Computed values

| Crystal | Symmetry | Case | Theory | Remark | Result |
|---|---|---|---|---|---|
| second intermediate in the aqueous cleavage of the B-N bond of B(NH2)2-NHB(NH2)2 (a cluster model of boron nitride) by water | - | 3 further explicit waters, in pure water, associative path; at this point: adduct | B3LYP-D4/C-PCM | - | B-N distance (bond to the leaving group) 1.614 Å; B-O distance (new bond) 1.431 Å; angle between the new bond and the bond to the leaving group 111 degrees |
| α-quartz silica | P3221 | substitutional Zr impurity at the Si site adjacent to a substitutional S impurity at the O site, spin-polarized, total moment 0 μB at charge state 0 and 1 μB at charge state -1 | HISS | such values missed their lab check | emission width at 0 K (hole capture at charge -1) 0.58 eV |
| the gas-phase ligand exchange Sn(CH3)4 + GeH4 → SnH(CH3)3 + GeH3CH3 | - | - | transition-state theory with Eckart tunneling on PW6B95-D3(BJ)//ωB97X-D3(BJ) | not checked against measurements | log10 of the rate constant in cm³ molecule⁻¹ s⁻¹ (100 °C, high-pressure limit) -51.4; log10 of the rate constant in cm³ molecule⁻¹ s⁻¹ (200 °C, high-pressure limit) -43.2; log10 of the rate constant in cm³ molecule⁻¹ s⁻¹ (300 °C, high-pressure limit) -37.8; log10 of the rate constant in cm³ molecule⁻¹ s⁻¹ (400 °C, high-pressure limit) -34.0 |
| a-GaZnO (Ga:Zn = 1:2) | - | O atom (of a hydroxyl; neighbours Zn at 2.00 Å (which has 5 O), Zn at 2.03 Å (4 O); H at 0.974 Å; 0.97 Å from the defect) at interstitial H (charge -1; as a hydroxyl; nearest metals Zn at 2.4 Å, Zn at 2.4 Å, Zn at 2.7 Å, Zn at 2.9 Å and Ga at 3.3 Å) | r2SCAN | not checked against measurements; a learned potential made the glass; metals trap two of the electrons, and in HSE06 such forms are almost never as stable as charge +1; includes a lasting rearrangement of the glass; without the cell's charged background, about 0.2 eV higher per unit of positive charge; with the core hole its sign may differ | initial-state O 1s binding-energy shift (relative to its element's mean in the defect-free film) -0.41 eV; initial-state O 1s binding-energy shift (relative to the same atom without the defect) -0.10 eV |
| hydroxyl-covered (0001) face of hexagonal La2O3 with an areal density of 10.0 OH nm⁻² | - | reaction O-H* + O-AlCl2* → (O)2AlCl* + HCl (later ligand exchange; following O-H* + AlCl3 → O-AlCl2* + HCl; the grafted Al is bonded to one O and one OH of the surface), 1.20 nm² surface cell | r2SCAN+rVV10 | this method missed its lab check on barriers; the initial surface has a lower form; the products lie above the transition state; the saddle covers only part of the step | activation barrier 0.26 eV |
| interstitial H atom in the vicinity of the a-HfO2/a-In2O3 interface | - | 2.1 Å inside a-HfO2 from interface 1, coordinated by 1 O (q = +1) or by 2 Hf and 1 In (q = -1) | r2SCAN | one site in one model; shallow levels aren't counted | stable charge across the gap of amorphous In2O3 1 e |
| amorphous mixed oxide of indium, gallium and zinc in the atomic proportions 1:3:6 | - | In atom (bonded to 6 O; 3.27 Å from the defect) at interstitial H (charge -1; as H on metal; nearest metals Zn at 1.6 Å, Zn at 1.8 Å, Ga at 2.5 Å, Zn at 3.1 Å and In at 3.2 Å) | r2SCAN | not checked against measurements; a learned potential made the glass; usually not the lowest form at this charge; without the cell's charged background, about 0.2 eV higher per unit of positive charge; with the core hole its sign may differ | initial-state In 1s binding-energy shift (relative to its element's mean in the defect-free film) 0.02 eV; initial-state In 1s binding-energy shift (relative to the same atom without the defect) 0.01 eV |
| reactant complex of the gas-phase protolysis Cu(acac)2 + H2O2 → Cu(acac)(OOH) + Hacac | - | doublet; Hacac: acetylacetone (enol), acac: acetylacetonate | ωB97M-V//ωB97X-D3(BJ) | not checked against measurements | enthalpy at 298 K relative to the separated reactants -40.3 kJ/mol |